Computed values

r2SCAN+U run on monoclinic Cr3NaO8 (space group C2/m), (001) facet, outermost layer a half layer of Na, subsurface O, from the bulk band edges finished: ionization potential = 5.97 eV
r2SCAN with HSE06 band edges run on MgO (magnesium monoxide) (remark: only lower bounds) finished: p-type doping limit above the VBM = 0.11 eV, n-type doping limit below the CBM = 0.57 eV
r2SCAN with HSE06 band edges run on Pb2B2O5 (space group P1), Pb vacancy, site 1a at 0.57 0.95 0.86, in the growth that favours it most (remark: further charges may be stable) finished: energy of formation for net charge -1 with the electron chemical potential at the VBM = 3.53 eV, energy of formation for net charge -2 with the electron chemical potential at the VBM = 4.94 eV
r²SCAN run on Gd1.5Y1.5GaO6 (space group Cmc21), randomly substituted solid solution finished: average Gd–O bond length = 2.38 Å, average Y–O bond length = 2.36 Å
r2SCAN+rVV10 run on hexagonal AsBaCu (space group P63/mmc), (10-12) facet, outermost layer CuAs, subsurface 2 Ba finished: E_surf = 0.80 J m⁻²
r2SCAN+rVV10 run on orthorhombic In2Se (diindium selenide) (space group Pnnm), (010) facet, outermost layer a half layer of In, subsurface Se, In, In, Se, In, In, Se, In, In, Se and 2 In finished: vertical relaxation of surface indium (negative towards the centre of the slab) = -0.03 Å
r²SCAN run on cubic Ni16Si7V6 (space group Fm-3m), (100) facet, outermost layer a half layer of Si, subsurface V finished: vacuum work function = 4.91 eV
r2SCAN+rVV10 with HSE06 band edges run on monoclinic GeS3Sn (space group P21/c), tin antisite on the germanium site (remark: further charges may be stable) finished: unpaired-spin count for q = +1 = 1, unpaired-spin count for q = 0 = 0.00